First-principles data

At the r²SCAN+rVV10 level, an F atom (bonded to Ta; accepting an H bond from O; one of 3 alike) of intact adsorbed TaF5 on hydroxylated monoclinic HfO2(-111) surface (2.3 terminal OH/nm², 2.3 bridging OH/nm²) (adsorption density 0.76 nm⁻²) (remark: partly dissociated, with a bond stretched by over 18%; a bond of the surface opens) shows an internuclear distance of the fluorine-tantalum bond of 1.91 angstrom, an acceptor···H separation in the H bond accepted from O–H of 2.05 angstrom and a vertical distance above the highest heavy atom of the adsorbate-free surface of 1.7 angstrom.